Simulation summary

Q: What does r2SCAN+rVV10 give for a single gold adatom at the B-type step edge, with its triangular microfacet, on copper (111)?
A: The nearest-neighbor Cu distance at the step foot is 2.56 Å, the qB at the foot of the step is -0.40 e and the magnitude of the Hirshfeld spin moment at the step's foot is 0.00 μ_B.